Computed values

Task: estimate the r²SCAN result for ordered PbSe₀.₈Te₀.₂ (R3m).
Answer: me* 0.39 mₑ

Q: What does GGA-PBEsol give for Mg₅Cd₂S₄Se₃ (R3m)?
A: The me* is 0.18 mₑ.

Task: estimate the vdW-DF-cx result for IF3 (P-1).
Answer: me* 1.87 mₑ

Task: estimate the r²SCAN-L result for Pt₂HfSe₃Te₃ (P31m) (remark: doubtful).
Answer: me* 0.58 mₑ

Task: estimate the GGA-PBEsol result for LaCN2Cl (P21/m) (-2.4% biaxial strain in the (001) plane).
Answer: me* 1.30 mₑ

Q: What does MS-PBEl give for C₇H₅IO₂ (P2₁)?
A: The me* is 4.38 mₑ.

Task: estimate the rVV10 result for C₁₄H₉I (Pnma) (remark: doubtful).
Answer: me* 1.91 mₑ

Q: What does LDA give for carbon dioxide (Pbcn) (under 3 GPa) (remark: doubtful: the pseudopotential, basis or grid may have caused an error)?
A: The me* is 2.23 mₑ.

Q: What does HSE06+D3(BJ) give for C₆H₆N₂O₂Te (P-1)?
A: The me* is 2.10 mₑ.

Q: What does rVV10 give for C₁₄H₈N₂ (P2₁) (remark: doubtful: this method may have relaxed the cell to another structure than the given one)?
A: The me* is 2.25 mₑ.

Task: estimate the BEEF-vdW result for C₁₀H₄Cl₅NO₂S (P-1) (-2% uniaxial strain parallel to [001]).
Answer: me* 5.29 mₑ

Task: estimate the GGA-PBEsol result for Bi₂NiRuTi₂ (I-42d).
Answer: me* 0.91 mₑ

Q: What does GGA-PBEsol give for ordered Mg₀.₆Hg₀.₄Se₀.₂Te₀.₈ (R3m) ((0001) biaxial strain, ε = +1%)?
A: The me* is 0.05 mₑ.

Task: estimate the r²SCAN result for BaAg2SiS3Se (Cmm2).
Answer: me* 0.24 mₑ

Q: What does GGA-PBEsol give for lutetium niobate (I4₁/a) (lattice parameters set to LuBiO₄ values)?
A: The me* is 2.00 mₑ.

Task: estimate the GGA-PBEsol result for AlAgGeO₄ (I-4) ((001) biaxial strain, ε = +2.4%).
Answer: me* 0.51 mₑ